| compound | space group | method | remark | energy of mixing from Li3Ba2TaN4 and Li3Ba2NbN4 in the C2/c structure [meV/atom] |
|---|---|---|---|---|
| NbTaBa4Li6N8 | C2, No. 5 | LAK | doubtful: it includes the strain energy of another functional's geometry | 0.056 |